Compound & Case & Theory & Remark & Highest energy on the proposed pathway, relative to the vapor-phase reactant [eV] \\
\hline
the reaction Ru(dmbd)(CO)3* → Ru(CO)3* + dmbd* on Ru(0001) precovered with 3.8 CO per nm² & 1.59 nm² cell, dmbd: 2,3-dimethylbutadiene & RPBE//rev-vdW-DF2 & the barrier may be far too high, as the top wasn't joined to the reactant; no saddle, as the path falls straight to the products & 0.72 \\
*RhCl(CO)2 → *Rh(CO)2 + *Cl on Rh(211) predosed with silicon to 3.7 atoms nm⁻² & periodic surface cell of 1.07 square nanometres & RPBE//rev-vdW-DF2 & no saddle, as the path falls straight to the products & -2.78 \\
reaction Co(tmeda)Cl2* → Co(tmeda)Cl* + Cl* on Si-terminated CoSi2(111) precovered with 8.1 H per nm² & 1.49 nm² cell, tmeda: tetramethylethylenediamine & r2SCAN+rVV10//rev-vdW-DF2 & the same calculation in rev-vdW-DF2 missed its lab check on clean surfaces' barriers; the layer has a lower arrangement that the search missed; the barrier may be far too high, as the path may not begin at the reactant's lowest pose; the barrier may be far too high, as the top wasn't joined to the reactant; no saddle, as the path falls straight to the products & -1.77 \\
reaction Si3H8* → SiH3SiH2SiH2* + H* on Ni/Si-terminated NiSi(111) with 1.9 dmap (1-dimethylamino-2-propoxide) per nm² preadsorbed & 1.54 nm² cell, dmap: 1-dimethylamino-2-propoxide & rev-vdW-DF2 & this method missed its lab check on clean surfaces' barriers; the layer has a lower arrangement that the search missed; getting through the layer probably has a higher barrier; no saddle, as the path falls straight to the products & -0.49 \\